DFT results

Calculations on an O atom (bonded to 2 Ga and 1 Zn at 1.88 to 2.00 Å) in amorphous InGaZnO4 (cooled at 270 K/ps) (defect-free, quenched sample 7) with r²SCAN with semicore states (remark: such values missed their lab check; a learned potential made the glass) yield a ¹⁷O quadrupole coupling C_Q (eQV_zz/h) of 4.90 MHz.